Within r2SCAN meta-GGA, a rhombohedral Cs3TlI4(0001) slab [R-3m] is found to have a surface energy of 0.14 J/m².
Within r2SCAN meta-GGA, an orthorhombic CoPd5Si2(100) slab [Pmn21] is found to have a surface energy of 1.63 J/m².
Within r²SCAN+rVV10, the (301) surface of FeTe2 [Pnma] (no spin) is found to have a surface energy of 0.99 J/m².
an orthorhombic PrH3(011) slab [Imm2] was studied in r2SCAN meta-GGA, where its surface energy equals 0.61 J/m².